Formula	Symmetry	Case	Functional	Remark	Result
GaN(10-10) with Ga-NH2 and N-H surface groups, one on each top Ga and N atom	-	reaction N-GaMe2* + NH3 → N-GaMe(NH2)* + CH4 (co-reactant's ligand exchange; following N-H* + GaMe3 → N-GaMe2* + CH4; the grafted Ga is bonded to one N and one NH2 of the surface), 0.99 nm² cell	rev-vdW-DF2//r2SCAN+rVV10	not checked against measurements	adsorption energy before reaction (negative if bound) -0.42 eV; reaction energy (from the separated reactants to the separated products) -0.15 eV; reaction energy (from the separated reactants to the separated products, at the best site found) -0.73 eV; reaction energy (from the separated reactants to the adsorbed products, before desorption) -0.35 eV; desorption energy of the gaseous product 0.20 eV
elementary step *H2O + *O → 2 *OH over Pt(111)	-	-	optB88-vdW//rev-vdW-DF2	not checked against measurements	reaction energy (each species adsorbed separately) 0.62 eV
gas-phase reaction AuCl(PF3) → AuCl + PF3	-	-	a collision-limit estimate on CCSD(T)//PBE0-D3(BJ)	not checked against measurements	log10 of an upper bound on the high-pressure rate constant in s⁻¹ (200 °C) -6.7; log10 of an upper bound on the high-pressure rate constant in s⁻¹ (300 °C) -2.3; log10 of an upper bound on the high-pressure rate constant in s⁻¹ (400 °C) 0.7
gaseous SiMe3(OEt)	-	name: ethoxytrimethylsilane	ωB97M-V//ωB97X-D3(BJ)	-	change in the cation's energy on relaxing from the neutral's geometry -0.49 eV
an O vacancy holding two H in amorphous InGaZnO4	-	-	HSE06 (relaxed in HSE06)	a learned potential made the glass; not checked against measurements; the RPA puts such levels lower in energy; some of its traps are shallow in r2SCAN, and may ionise in a larger cell	standard deviation over sites of the transition level (+2/0) 0.22 eV; standard deviation over sites of the transition level (+2/0, after any downhill hop at each charge) 0.28 eV
polar o-Hf0.75Zr0.25O2 with 6.25% of the cations replaced by Sr and 3.12% of the O sites left vacant as compensation	-	stress-free, one quasi-random Hf23Zr7Sr2O62 cell	r²SCAN	not checked against measurements	Hill bulk modulus 196 GPa; Hill shear modulus 99 GPa
zinc-blende gallium phosphide	F-43m, no. 216	In_Ga	r²SCAN	-	Bader charge of the In atom (defect charge 0) 0.95 e
amorphous In-Ga-Zn oxide (In:Ga:Zn = 3:2:1)	-	O atom (bonded to 1 In, 2 Ga and 1 Zn; 1.85 Å from the defect) at interstitial H (charge -1; as a hydroxyl; nearest metals Zn at 2.3 Å, Ga at 2.5 Å, In at 2.7 Å, In at 2.7 Å and In at 2.7 Å)	r²SCAN	such values missed their lab check; a learned potential made the glass; it may ionize in a larger cell; metals trap two of the electrons, and in HSE06 such forms are almost never as stable as charge +1; includes a lasting rearrangement of the glass; the sign means little, as η is near 1	quadrupole coupling C_Q of ¹⁷O -2.55 MHz; field-gradient asymmetry η 0.96
H2S adsorbed on the α-cristobalite SiO2 (101) surface (4.9 single silanols nm⁻²)	-	coverage 0.61 per nm², intact	CCSD(T)-corrected RPA+rSE//r2SCAN+rVV10	this method missed its lab check	adsorption energy (negative if bound) -0.34 eV
surface reaction COOH_ads → CO2_ads + H_ads on NiAl(110), Al/Ni termination	-	-	RPBE//rev-vdW-DF2	-	activation barrier from the adsorbed reactant 1.26 eV
B-doped wurtzite AlN with B on 16.7% of cation sites, filling adjacent (0001) planes one after another	-	stress-free, Al40B8N48 cell	HSE06	-	static permittivity perpendicular to c (at fixed strain) 8.35; static permittivity along c (at fixed strain) 9.40
perovskite NaTaO3	-	stress-free, space group Pnma, pseudocubic axes a ≤ b ≤ c, single domain at 0 K and fixed strain	PBEsol	the same calculation in r2SCAN+rVV10 missed its lab check; the soft mode is very sensitive to the pseudopotentials	permittivity between fields of ±1 MV/cm (along b) 135; polarization induced by 1 MV/cm (along b) 11.86 μC/cm²; energy density stored at 1 MV/cm (along b) 5.26 J/cm³